First-principles data

Compound  System  Method  Remark  Transition level above valence band of 4H-SiC (+1/0) [eV]
a Si dangling bond (backed by three C) with As in place of the Si near the interface of SiO2 on the polar faces of 4H-SiC  0.8 Å into the 4H-SiC from interface 1, the Si face, (0001), of 4H-SiC against SiO2  HSE06  one site in one model; this method missed its lab check  0.40